With DFT (PBEsol), we obtain for the point defect Mo_Si^{0} (next to 3 Mo, 5 Si and 2 W) in W2MoSi6 (space group Fmmm) (supercell size: 27 atoms, reference: pure elements) a defect formation energy of 3.85 eV.

Calculations on Ga substituting for Al (3-fold site) in Al2NP (space group P3m1) (under -0.5% of biaxial strain in the (0001) plane (on the ordered crystal's own axes), 1 in 18) with DFT (PBEsol) yield a substitution energy of 1.21 eV.